First-principles data

r2SCAN+rVV10 predicts that MoF6 adsorbed on hydroxylated monoclinic HfO2(001) with 7.6 × 10¹⁴ bridging OH per cm² (adsorbed without dissociation, 0.95/nm²) (remark: at best metastable, as a reacted form is lower in r2SCAN+rVV10) has a shortest bond from adsorbate F to surface Hf of 2.16 Å, a shortest bond from adsorbate Mo to surface O of 1.88 Å, a length of the shortest O-H···F H-bond, measured from the surface H atom to the acceptor of 1.66 Å and a largest change in molybdenum-fluorine bond length on adsorption of 0.280 Å.